We ran r²SCAN on YMgSi in #189 and found that its 4d-projected electron count per Y site in the occupied bands is 2.3, its centroid of the occupied Y 4d PDOS (E_F = 0) is -2.23 eV, its 3p-projected electron count per Si site in the occupied bands is 3.6 and its centroid of the occupied Si 3p PDOS (E_F = 0) is -2.68 eV.
When K2Li2PuSe4 in #12 is calculated with r2SCAN+rVV10, the 3p-projected electron count per K site in the occupied bands is 6.0, the occupied K 3p band centre relative to the VBM is -13.34 eV, the 6d-projected electron count per Pu site in the occupied bands is 2.4, the 5f-projected electron count per Pu site in the occupied bands is 5.1, the occupied Pu 5f band centre relative to the VBM is -1.26 eV and the 4p-projected electron count per Se site in the occupied bands is 4.9.